PBEsol predicts that RhZn₇ (Fm3̄m) (lattice parameters set to RhPd₇ values) has a polycrystalline P-wave velocity of 4.072 km s⁻¹, a v_t (polycrystal) of 2.007 km s⁻¹ and a Debye temperature from elastic constants of 275.9 K.